Calculated properties

dried amorphous SiO₂ substrate with exposed, strained silicon sites and 1.4 × 10¹⁴ free OH groups per cm², Cl atom (bonded to Hf; one of 4 alike) of intact adsorbed HfCl4, at a coverage of 0.69/nm² by r²SCAN+rVV10 (remark: one small patch, and a learned potential made the glass; the surface is metastable, as it has a lower form; at best metastable, as a reacted form is lower) → Cl-Hf bond distance 2.36 Å, height relative to the topmost heavy atom of the surface before adsorption 0.8 Å
0.5 ML O(3-fold hollow)/Mo(110)-(2×1), Cl atom (in Cl3Hf; bonded to Hf, and to 2 Mo of the surface) of the adsorbed product of the step HfCl4 → HfCl3* + Cl*, at a coverage of 0.89/nm² by r²SCAN+rVV10 (remark: the product may have lower forms) → Cl-Hf bond distance 2.62 Å, length of the shortest bond from chlorine to surface molybdenum 2.61 Å, maximum Cl–Mo bond distance to the substrate 2.86 Å, height relative to the topmost heavy atom of the surface before adsorption 1.3 Å